Simulation summary

Crystal; Symmetry; System; Functional; Remark; Result
cubic InCsBr3(110) surface; Fm-3m; 12.1 Å slab; r2SCAN+rVV10; -; E_vac − E_CBM 4.53 eV
tetragonal Ga3PtMg; I4mm; lithium dopant on a magnesium site, Li doping level: 20%; HSE06; -; electronic DOS in a window of about ±0.4 eV centered on the Fermi energy 0.313 states/eV per atom
cubic InCu4Pd; F-43m; tin dopant on an indium site, substituted fraction x = 1/4; LDA; doubtful: it includes the strain energy of another functional's geometry; ΔE_sub 0.10 eV
orthorhombic CaZrO3; Pnma; (001) surface, 5.6 Å film; MS1; -; E_vac − E_CBM 1.82 eV